First-principles data

[r2SCAN+SOC] ε1-copper germanide (#59), (001) surface plane, 9.0 Å slab: density of states within about 0.2 eV of the Fermi level = 0.308 states/eV per atom
[SOGGA] YCoAl2 (#63), (001) surface plane, 14.0 Å slab: density of states within about 0.2 eV of the Fermi level = 0.689 states/eV per atom
[DFT-r2SCAN] SnPt2O6, V_{Pt}⁰ in a sheet, 27 atoms/cell (remark: doubtful): electron affinity = 7.62 eV
[DFT-r2SCAN] Sc3ZnGa2 (P4/mmm), neutral Ga-on-Zn antisite, 24-atom cell, from the pure elements: formation energy = -0.47 eV
[HSEsol] VNiGe (#62): density of states within about 0.4 eV of the Fermi level = 0.512 states/eV per atom
[r2SCAN+D4] AgC4N3 (silver tricyanomethanide) (#46) (remark: doubtful): mean electron effective mass = 3.53 m_e
[DFT-r2SCAN] ZrTa3Al2C2 (#156), Ta_{Al}⁰ (next to 6 Al and 6 Ta), 32 atoms/cell (remark: doubtful: the average over energy may be far from the value at the Fermi level itself, and can even change the other way): density of states within about 0.4 eV of the Fermi level = 0.331 states/eV per atom
[r2SCAN+rVV10] Mn4Co3Ni (P4/mmm), (110) surface, 4.0 Å film (remark: doubtful: it includes the strain energy of another functional's geometry): surface energy = 2.56 J/m2